Within PBEsol on HSE06 geometries, a pair made of a scandium-on-magnesium substitution and a scandium-on-magnesium substitution in B1 magnesia (charge +1, spin 1/2, about D2h symmetry, nucleus: O with 4 Mg at 2.06 to 2.16 Å and 2 Sc at 2.15 to 2.16 Å, 2.15 Å from the atom with the most spin, mean of 2 alike) is found to have a ¹⁷O A_iso of 3.83 MHz, an anisotropic ¹⁷O hyperfine coupling constant b (A∥ = a + 2b) of -3.81 MHz and a Voronoi spin population of the atom of 0.048 electrons.
An In atom (bonded to 5 O at 2.02 to 2.36 Å) in amorphous phase of In-Ga-Zn-O with 10:1:1 cation stoichiometry (non-defective cell, melt-quench realization 7) was studied in r2SCAN with semicore states (remark: such values missed their lab check, which had only other elements; a learned potential made the glass), where its ¹¹⁵In quadrupolar coupling constant C_Q equals 333 MHz.